compound & system & method & remark & result \\
\hline
gas-phase abstraction from the zirconium complex Zr(N(CH$_3$)$_2$)4 by CH$_3$, yielding Zr(CH$_3$NCH$_2$)(N(CH$_3$)$_2$)3 and CH$_4$ & - & ωB97X-D3(BJ) & - & q_Zr (Hirshfeld, product 1) 0.63 e; d(C–H) of the new bond in the second product 1.10 Å; Mayer bond order (MBO) of the newly formed C–H bond in the second product 1.00; Hirshfeld charge of the carbon atom in the second product -0.17 e \\
hydroxylated monoclinic ZrO2(-111), with 4.5 bridging OH per nm² & C atom (bonded to H, 2 C and Ru; one of 5 alike) of intact adsorbed RuCpEt(CO)2, coverage 0.75 per nm² & PBEsol ΔSCF on r2SCAN+rVV10 geometries & not checked against measurements & core-level C 1s binding-energy shift (relative to C bonded to H, 2 C and Ru in gaseous RuCpEt(CO)2) -0.42 eV \\